Computed values

CsAlSiO4 (Pna21), holes
functional: r²SCAN with spin–orbit coupling
thermoelectric power at 600 K and a carrier density of 1e+18 cm⁻³: 803 μV K⁻¹
thermoelectric power at 600 K and a carrier density of 1e+19 cm⁻³: 605 μV K⁻¹
thermoelectric power at 600 K and a carrier density of 1e+20 cm⁻³: 407 μV K⁻¹
thermoelectric power at 600 K and a carrier density of 1e+21 cm⁻³: 209 μV K⁻¹

Ba2GeSe4 (P21/m)
functional: r²SCAN+rVV10
Ba root mean square displacement (1D RMSD) at 0 K: 0.044 Å
Ge root mean square displacement (1D RMSD) at 0 K: 0.042 Å
Se root mean square displacement (1D RMSD) at 0 K: 0.049 Å

olivine-type Mg2GeSe4
functional: r2SCAN
high-frequency relative permittivity: 5.98
ionic part of the relative permittivity: 4.59
refractive index: 2.45
n_max − n_min: 0.200
normal-incidence reflectance below the band gap: 0.176
clamped-ion polarisability: 25.1 Å³ per formula unit

ZrNb(PO4)3 (R3c)
functional: r2SCAN
high-frequency relative permittivity: 3.13
ionic part of the relative permittivity: 7.43
refractive index: 1.77
n_max − n_min: 0.036
normal-incidence reflectance below the band gap: 0.077
clamped-ion polarisability: 25.0 Å³ per formula unit

Li2BaMnV2O8 (P-3)
functional: r²SCAN+U
average on-site harmonic force constant for lithium: 69 N/m
average on-site harmonic force constant for barium: 90 N/m
average on-site harmonic force constant for manganese: 131 N/m
average on-site harmonic force constant for vanadium: 806 N/m
average on-site harmonic force constant for oxygen: 229 N/m

monazite-type calcium selenate (P21/c), 300 K
functional: r2SCAN
single-grain lattice thermal conductivity κl (a axis, 100 nm grain): 1.6 W m-1 K-1
lattice thermal conductivity along the b axis within a single 100 nm grain: 1.5 W m-1 K-1
grain-interior phonon thermal conductivity parallel to c at 100 nm grain size: 1.5 W m-1 K-1

lithium titanyl phosphate (Pnma)
functional: r2SCAN
specific heat at constant volume at 298 K: 0.803 J g⁻¹ K⁻¹

zinc tin oxide (Zn3Sn2O7) (Cmc21), 300 K
functional: r2SCAN
κL,a: 5.6 W m-1 K-1
b-axis lattice thermal conductivity: 6.2 W m-1 K-1
c-axis lattice thermal conductivity: 5.9 W m-1 K-1